First-principles data

crystal	symmetry	functional	remark	energy relative to the composition-weighted average of TiTaSe<sub>4</sub> and HfTaSe<sub>4</sub> in their C2/m forms [meV atom⁻¹]
HfTiTa<sub>2</sub>Se<sub>8</sub>	P-1	MACE-MPA-0 (machine-learned potential)	doubtful: it includes the strain energy of another functional's geometry	-0.364